First-principles data

Calculations on GaZn2Au8 in C2/m, no. 12 with vdW-DF3-opt2 (remark: doubtful: it includes the strain energy of another functional's geometry) yield an enthalpy of formation of -0.12 eV per atom.